First-principles data

compound & case & functional & remark & result \\
\hline
bare (0001)-oriented ruthenium surface & ordered monolayer of the thiol C11H24OS (R-SH → RS* + ½ H2, R = 11-hydroxyundecyl) & optB88-vdW on rev-vdW-DF2 geometries & not checked against measurements; a small difference, which magnifies errors & ΔE per added molecule (3.97 → 4.54 molecules/nm², ΔE < 0 favorable) -3.7 eV; ΔE per added molecule (4.54 → 5.29 molecules/nm², ΔE < 0 favorable) -2.5 eV \\
Mo (110), bare & inhibitor layer of ethanol (bound by EtOH → C2H5O* + ½ H2), supercell area of 1.54 nm² & rev-vdW-DF2//r2SCAN+rVV10 & r2SCAN+rVV10 missed its lab check on layers' densities and losses & differential reaction energy per molecule between coverages of 5.2 and 5.9 nm⁻² -0.61 eV; differential reaction energy per molecule between coverages of 5.9 and 6.5 nm⁻² -0.30 eV \\
pristine (-111) facet of monoclinic-phase HfO$_{2}$ & ordered monolayer of the phosphonic acid C6H7O3P (R-PO(OH)2 → RPO3H* + H*, R = phenyl, H* on a surface anion) & r2SCAN+rVV10 on rev-vdW-DF2 geometries & not checked against measurements; a small difference, which magnifies errors; at one density or more, a proton has passed between the heads, so the equation gives their average form; at one density or more, protons moved, so the layer isn't quite the equation's product & ΔE per added molecule (2.29 → 4.58 molecules/nm², ΔE < 0 favorable) -2.1 eV \\
Cu (111), bare & inhibitor layer of butylphosphonic acid (bound by BuPO3H2 → PC4H10O3* + ½ H2), supercell area of 1.48 nm² & rev-vdW-DF2//r2SCAN+rVV10 & r2SCAN+rVV10 missed its lab check on layers' densities and losses & differential reaction energy per molecule between coverages of 0 and 0.7 nm⁻² -1.01 eV; differential reaction energy per molecule between coverages of 0.7 and 1.3 nm⁻² -1.45 eV; differential reaction energy per molecule between coverages of 1.3 and 2 nm⁻² -1.87 eV; differential reaction energy per molecule between coverages of 2 and 2.7 nm⁻² -1.53 eV; differential reaction energy per molecule between coverages of 2.7 and 3.4 nm⁻² -1.43 eV; differential reaction energy per molecule between coverages of 3.4 and 4 nm⁻² -1.37 eV \\
pristine TiN(100) & inhibitor layer of 1,2,4-triazole (bound by triazole → C2H2N3* + ½ H2), supercell area of 1.78 nm² & rev-vdW-DF2//r2SCAN+rVV10 & r2SCAN+rVV10 missed its lab check on layers' densities and losses & differential reaction energy per molecule between coverages of 0 and 0.6 nm⁻² -1.77 eV; differential reaction energy per molecule between coverages of 0.6 and 1.1 nm⁻² -1.73 eV; differential reaction energy per molecule between coverages of 1.1 and 1.7 nm⁻² -1.73 eV; differential reaction energy per molecule between coverages of 1.7 and 2.2 nm⁻² -1.80 eV; differential reaction energy per molecule between coverages of 2.2 and 3.4 nm⁻² -1.69 eV; differential reaction energy per molecule between coverages of 3.4 and 3.9 nm⁻² -1.72 eV \\
a-SiO$_{2}$ (4.1 OH/nm²) & inhibitor layer of CF3C2H4SH (bound by CF3C2H4SH + OH* → C3H4SF3* + H2O), supercell area of 1.45 nm² & ωB97M-V//r2SCAN+rVV10 & r2SCAN+rVV10 missed its lab check on layers' densities and losses; one patch of a glass that a learned potential made; the slab has a lower form; this layer may not form & differential reaction energy per molecule between coverages of 0 and 0.7 nm⁻² 0.24 eV; differential reaction energy per molecule between coverages of 0.7 and 1.4 nm⁻² 0.38 eV; differential reaction energy per molecule between coverages of 1.4 and 2.1 nm⁻² 0.31 eV; differential reaction energy per molecule between coverages of 2.1 and 2.8 nm⁻² 0.34 eV \\
W (110), bare & inhibitor layer of trimethoxy(phenyl)silane (bound by SiPh(OMe)3 → SiC9H13O3* + ½ H2), supercell area of 1.48 nm² & RPBE//r2SCAN+rVV10 & r2SCAN+rVV10 missed its lab check on layers' densities and losses & differential reaction energy per molecule between coverages of 0 and 0.7 nm⁻² -0.63 eV \\
α-Al$_{2}$O$_{3}$ (surface orientation (0001), no adsorbates) & ordered monolayer of the carboxylic acid C7H6O2 (R-COOH → RCOO* + H*, R = phenyl, H* on a surface anion) & r2SCAN+rVV10 on rev-vdW-DF2 geometries & not checked against measurements; a small difference, which magnifies errors & ΔE per added molecule (2.56 → 3.41 molecules/nm², ΔE < 0 favorable) -2.9 eV; ΔE per added molecule (3.41 → 5.11 molecules/nm², ΔE < 0 favorable) -2.4 eV \\